formula & symmetry & system & method & remark & electron affinity [eV] & measured \\
\hline
Mg2Si & - & (111)-cut slab, about 15 Å thick, with calcium in place of the outermost magnesium & PBEsol & - & 1.84 & - \\
Al2SeS & - & two-dimensional crystal & PBE & - & 3.93 & - \\
ilmenite-type ZnGeO3 (11-20) & R-3 & slab thickness = 10.1 Å & LDA & - & 5.93 & - \\
rock-salt RbF & Fm-3m & (001) surface, 8.4 Å film & WC & - & 0.81 & - \\
TiAsI & P3m1 & two-dimensional crystal, number of layers: 1 & r²SCAN & doubtful & 4.85 & - \\
BSbO4 (1 0 0) & I-4 & slab thickness = 12.0 Å & r²SCAN & - & 3.82 & - \\
MgZnO2 & Pmc21 & (010) surface, 11.2 Å film & PBEsol & - & 3.49 & - \\
La2Si3N4O3 (1 0 0) & P-42_1m & slab thickness = 3.9 Å & HSE03 & - & 1.64 & - \\
SnGeN2 (0 1 0) & Ima2 & slab thickness = 3.8 Å & optB88-vdW & - & 4.02 & - \\
Sn3Se2S4 & P-1 & two-dimensional crystal, 2-layer-thick film & LDA & - & 5.44 & - \\
Mg2Sn2As3 & R3m & (11-20) surface, 8.1 Å film & LDA & - & 4.32 & - \\
wurtzite SiGe (11-20) & P6_3mc & film thickness: 3.9 Å, termination: H & PBEsol & - & 2.61 & - \\
SC16 GaAs (1 1 0) & - & slab thickness = 9.7 Å & LDA & - & 4.55 & GaAs (F-43m): electron affinity 4.07 eV (single crystal, (110) face, photoelectric threshold minus gap) \\
zincblende InSb (1 1 0) & F-43m & slab thickness = 7.0 Å & r²SCAN & - & 4.30 & electron affinity 4.59 eV (single crystal, (110) face, photoelectric threshold minus gap) \\
BiNbLi2O6 (11-20) & R-3 & slab thickness = 10.4 Å & PBEsol & - & 6.20 & - \\
α-Ga2O3 (10-11) & - & slab thickness = 4.2 Å & PBE & - & 4.84 & Ga2O3 (C2/m): electron affinity 4 eV (approximate) \\
HgMg2SeTe2 & Imm2 & (100) surface, 9.0 Å film & PBEsol & - & 4.01 & - \\
SiO2 & - & (0001)-cut slab, about 7 Å thick, with selenium in place of the outermost oxygen & PBEsol+D3(BJ) & - & 4.17 & - \\
w-BN & P63mc & (11-20) surface, 8.9 Å film & PBE & - & 2.80 & BN (cubic, F-43m): electron affinity -0.3 eV \\
Al3InSc2N6 (10-10) & P31m & slab thickness = 9.8 Å & PBEsol & - & 2.27 & - \\
Lu2Si2O7 & C2/m & (110) surface, 10.7 Å film & PBE & - & 2.53 & - \\
AlInPAs (11-20) & P3m1 & slab thickness = 4.1 Å & PBE & - & 3.64 & - \\
Os2P2NCl (0 1 0) & Pc & slab thickness = 16.8 Å & HSE06 & - & 5.23 & - \\
GaInN2 (1 1 0) & I-42d & slab thickness = 6.8 Å & PBE & - & 4.58 & - \\
SnMgN2 (11-20) & R3m & slab thickness = 8.4 Å & LDA & - & 5.06 & - \\
Si2N2O & - & (110) film, about 9 Å thick, with Sb for the outermost N & PBEsol & - & 4.32 & - \\
4H-GaSe & - & two-dimensional crystal, number of layers: 1 & LDA & - & 3.78 & GaSe (phase not stated): electron affinity 3.35 eV \\
BiSbBr6 & - & two-dimensional crystal & PBE & - & 4.33 & - \\
AlGa4P4As (11-20) & R3m & slab thickness = 5.8 Å & PBEsol & - & 5.08 & - \\
Sc2O3 (0001) & R-3c & slab thickness = 9.4 Å & r²SCAN & - & 3.81 & - \\
GeSnSSe (11-20) & R3m & slab thickness = 4.0 Å & r²SCAN & - & 3.67 & - \\
Al2Ga3P2As3 (11-20) & R3m & slab thickness = 4.0 Å & SCAN & - & 3.66 & - \\